DFT results

Ga1 In1 N3 Sc1 (P3m1, #156) / PBE0 / calculated Eg^dir 3.572 eV
C1 Hf1 N1 V1 (I-4m2, #119) / PBEsol (remark: without LO-TO splitting) / highest Γ-point phonon frequency 742 1/cm